Simulation summary

According to DFT-HSE06, YTaAl (space group No. 129) has a density of electronic states g(E) within roughly 0.2 eV on either side of the Fermi level of 0.429 states/eV per atom. At the DFT (LDA) level, a thin film exposing the (100) face of Y8Ag2Ga (approximately 8 Å thick, indexed in the unit cell of the ordered structure) shows a density of electronic states g(E) within roughly 0.2 eV on either side of the Fermi level of 1.324 states/eV per atom. According to DFT-PBEsol, a thin film exposing the (100) face of iridium dioxide (IrO2) (about 9 Å thick, with selenium in place of the outermost oxygen) has a density of electronic states g(E) within roughly 0.2 eV on either side of the Fermi level of 0.594 states/eV per atom. According to rVV10, the MgGaAs (001) surface (space group No. 5) (22.5 Å thick) has a density of electronic states g(E) within roughly 0.2 eV on either side of the Fermi level of 0.028 states/eV per atom.